Calculated properties

Formula; Symmetry; System; Method; Remark; Surface energy [J/m²]
Y2Co2O7; No. 227; (331)-oriented surface; r2SCAN meta-GGA; may be polar; 1.3